Calculations on Nb_Ti in Sr3Ti2AlO9 (P-3m1, #164) (1 of 6 replaced) with optPBE-vdW yield a density of states within about 0.4 eV of the Fermi level of 0.333 states/eV per atom.